Computed values

With r2SCAN, we obtain for orthorhombic BaRh2Ga3 intermetallic (space group Cmcm) a n(Ba 5p) per atom summed over filled states of 5.9, a band center ε_5p − EF of occupied Ba states of -13.69 eV, a n(Rh 4d) per atom summed over filled states of 8.4, a band center ε_4d − EF of occupied Rh states of -2.55 eV, a n(Ga 4s) per atom summed over filled states of 1.2 and a band center ε_4s − EF of occupied Ga states of -6.79 eV.
With r2SCAN, we obtain for rhombohedral SrYMg2Ni8 intermetallic (space group R3m) a n(Y 4d) per atom summed over filled states of 2.7, a band center ε_4d − EF of occupied Y states of -2.53 eV, a n(Ni 3d) per atom summed over filled states of 8.9 and a band center ε_3d − EF of occupied Ni states of -1.71 eV.
Calculations on Y2Mo4O15 (space group P21/c) with r2SCAN yield a n(Y 4d) per atom summed over filled states of 1.0, a band center ε_4d − E_VBM of occupied Y states of -2.65 eV, a n(Mo 4d) per atom summed over filled states of 3.4, a band center ε_4d − E_VBM of occupied Mo states of -3.54 eV, a n(O 2p) per atom summed over filled states of 4.7 and a band center ε_2p − E_VBM of occupied O states of -1.84 eV.
With r2SCAN, we obtain for tetragonal Pt2AgB2 (platinum silver boride) (space group I4/mmm) a n(Pt 5d) per atom summed over filled states of 8.8, a band center ε_5d − EF of occupied Pt states of -4.71 eV, a n(Ag 4d) per atom summed over filled states of 9.8, a band center ε_4d − EF of occupied Ag states of -4.76 eV, a n(B 2p) per atom summed over filled states of 2.3 and a band center ε_2p − EF of occupied B states of -5.78 eV.
With r2SCAN, we obtain for orthorhombic YVRh2Sb2 (yttrium vanadium rhodium antimonide) (space group Pmn2_1) a n(Y 4d) per atom summed over filled states of 2.2, a band center ε_4d − E_VBM of occupied Y states of -2.31 eV, a n(V 3d) per atom summed over filled states of 3.8, a band center ε_3d − E_VBM of occupied V states of -1.76 eV, a n(Rh 4d) per atom summed over filled states of 8.4 and a band center ε_4d − E_VBM of occupied Rh states of -2.80 eV.
With r2SCAN, we obtain for tetragonal La2MnIr3Ge4 (lanthanum manganese iridium germanide) (space group P-4m2) a n(La 5d) per atom summed over filled states of 2.2, a band center ε_5d − EF of occupied La states of -2.72 eV, a n(La 4f) per atom summed over filled states of 0.2, a band center ε_4f − EF of occupied La states of -1.85 eV, a n(Mn 3d) per atom summed over filled states of 5.5 and a band center ε_3d − EF of occupied Mn states of -3.04 eV.
With r2SCAN, we obtain for orthorhombic Ta5Ga2Sn intermetallic (space group Fmmm) a n(Sn 5s) per atom summed over filled states of 1.2, a band center ε_5s − EF of occupied Sn states of -8.69 eV, a n(Sn 5p) per atom summed over filled states of 2.9 and a band center ε_5p − EF of occupied Sn states of -3.71 eV.
With r2SCAN, we obtain for cubic LiRhH3 (lithium rhodium hydride) (space group Pm-3m) a n(Rh 4d) per atom summed over filled states of 8.5, a band center ε_4d − EF of occupied Rh states of -2.80 eV, a n(H 1s) per atom summed over filled states of 1.2 and a band center ε_1s − EF of occupied H states of -5.78 eV.
With r2SCAN, we obtain for monoclinic Au3ZnGa intermetallic (space group P2_1/m) a n(Au 5d) per atom summed over filled states of 9.7, a band center ε_5d − EF of occupied Au states of -4.88 eV, a n(Zn 3d) per atom summed over filled states of 10, a band center ε_3d − EF of occupied Zn states of -7.71 eV, a n(Ga 4s) per atom summed over filled states of 1.5 and a band center ε_4s − EF of occupied Ga states of -6.34 eV.
With r2SCAN, we obtain for Pr2NiGa12 (space group P4/nbm) a n(Ga 4p) per atom summed over filled states of 2.0 and a band center ε_4p − EF of occupied Ga states of -3.80 eV.
With r2SCAN+U+rVV10, we obtain for monoclinic Mn2VO9 (manganese vanadium oxide) (space group P2_1) a n(Mn 3d) per atom summed over filled states of 4.7, a band center ε_3d − E_VBM of occupied Mn states of -5.14 eV, a n(V 3d) per atom summed over filled states of 2.9, a band center ε_3d − E_VBM of occupied V states of -3.98 eV, a n(O 2p) per atom summed over filled states of 4.6 and a band center ε_2p − E_VBM of occupied O states of -3.23 eV.
With r2SCAN, we obtain for monoclinic SrAlF5 (strontium aluminum fluoride) (space group C2/c) a n(Al 3p) per atom summed over filled states of 0.5, a band center ε_3p − E_VBM of occupied Al states of -3.00 eV, a n(F 2p) per atom summed over filled states of 5.7 and a band center ε_2p − E_VBM of occupied F states of -1.62 eV.
Calculations on Ag7Se3S (space group Cm) with r2SCAN yield a n(Ag 4d) per atom summed over filled states of 9.8, a band center ε_4d − EF of occupied Ag states of -3.77 eV, a n(Se 4p) per atom summed over filled states of 4.8, a band center ε_4p − EF of occupied Se states of -2.78 eV, a n(S 3p) per atom summed over filled states of 4.8 and a band center ε_3p − EF of occupied S states of -3.33 eV.
Calculations on monoclinic Li3PaPu2S6 (lithium protactinium plutonium sulfide) (space group C2/m) with r2SCAN yield a n(Pa 6d) per atom summed over filled states of 2.5, a n(Pa 5f) per atom summed over filled states of 1.8, a band center ε_5f − EF of occupied Pa states of -1.59 eV, a n(Pu 6d) per atom summed over filled states of 1.9, a n(Pu 5f) per atom summed over filled states of 5.5 and a band center ε_5f − EF of occupied Pu states of -0.92 eV.
With r2SCAN, we obtain for Ba2Ru3O9 (space group I23) a n(Ba 5p) per atom summed over filled states of 5.9, a band center ε_5p − EF of occupied Ba states of -11.89 eV, a n(Ru 4d) per atom summed over filled states of 5.7, a band center ε_4d − EF of occupied Ru states of -4.40 eV, a n(O 2p) per atom summed over filled states of 4.9 and a band center ε_2p − EF of occupied O states of -3.84 eV.
Calculations on tetragonal Pd5AgSb (palladium silver antimonide) (space group P4/mmm) with r2SCAN yield a n(Pd 4d) per atom summed over filled states of 9.4, a band center ε_4d − EF of occupied Pd states of -2.49 eV, a n(Ag 4d) per atom summed over filled states of 9.8, a band center ε_4d − EF of occupied Ag states of -4.14 eV, a n(Sb 5s) per atom summed over filled states of 1.5 and a band center ε_5s − EF of occupied Sb states of -10.28 eV.
Calculations on orthorhombic ZrNi4Zn3 intermetallic (space group Pmma) with r2SCAN yield a n(Zr 4d) per atom summed over filled states of 3.5, a band center ε_4d − EF of occupied Zr states of -2.84 eV, a n(Ni 3d) per atom summed over filled states of 9.0, a band center ε_3d − EF of occupied Ni states of -1.98 eV, a n(Zn 3d) per atom summed over filled states of 10 and a band center ε_3d − EF of occupied Zn states of -7.44 eV.
With r2SCAN, we obtain for tetragonal CaYRh4Ge4 (calcium yttrium rhodium germanide) (space group P4/mmm) a n(Y 4d) per atom summed over filled states of 2.0, a band center ε_4d − EF of occupied Y states of -2.90 eV, a n(Rh 4d) per atom summed over filled states of 8.4, a band center ε_4d − EF of occupied Rh states of -3.08 eV, a n(Ge 4s) per atom summed over filled states of 1.4 and a band center ε_4s − EF of occupied Ge states of -9.51 eV.
Calculations on orthorhombic Rb2SrCl4 (rubidium strontium chloride) (space group Pbam) with r2SCAN+rVV10 yield a n(Rb 4p) per atom summed over filled states of 6.0, a band center ε_4p − E_VBM of occupied Rb states of -8.15 eV, a n(Cl 3p) per atom summed over filled states of 5.8 and a band center ε_3p − E_VBM of occupied Cl states of -0.66 eV.
Calculations on Mg2Pd2Ga3 (space group C2/m) with r2SCAN yield a n(Pd 4d) per atom summed over filled states of 9.4, a band center ε_4d − EF of occupied Pd states of -3.91 eV, a n(Ga 4s) per atom summed over filled states of 1.2, a band center ε_4s − EF of occupied Ga states of -6.70 eV, a n(Ga 4p) per atom summed over filled states of 2.5 and a band center ε_4p − EF of occupied Ga states of -3.50 eV.
With r2SCAN, we obtain for rhombohedral CaTiSbP3O12 (space group R3c) a n(Ti 3d) per atom summed over filled states of 1.9, a band center ε_3d − E_VBM of occupied Ti states of -4.31 eV, a n(Sb 5s) per atom summed over filled states of 1.6, a band center ε_5s − E_VBM of occupied Sb states of -5.63 eV, a n(Sb 5p) per atom summed over filled states of 1.4 and a band center ε_5p − E_VBM of occupied Sb states of -4.46 eV.
With r2SCAN+rVV10, we obtain for triclinic C13H13N5S (space group P-1) a n(C 2p) per atom summed over filled states of 2.6, a band center ε_2p − E_VBM of occupied C states of -5.15 eV, a n(H 1s) per atom summed over filled states of 0.6, a band center ε_1s − E_VBM of occupied H states of -6.28 eV, a n(N 2p) per atom summed over filled states of 3.5 and a band center ε_2p − E_VBM of occupied N states of -4.31 eV.
With r2SCAN+rVV10, we obtain for monoclinic SbNS2F6 (space group C2/m) a n(S 3p) per atom summed over filled states of 3.3, a band center ε_3p − E_VBM of occupied S states of -2.32 eV, a n(F 2p) per atom summed over filled states of 5.6 and a band center ε_2p − E_VBM of occupied F states of -2.93 eV.
Calculations on orthorhombic MgRhZn intermetallic (space group Amm2) with r2SCAN yield a n(Rh 4d) per atom summed over filled states of 8.9, a band center ε_4d − EF of occupied Rh states of -2.14 eV, a n(Zn 3d) per atom summed over filled states of 10 and a band center ε_3d − EF of occupied Zn states of -7.23 eV.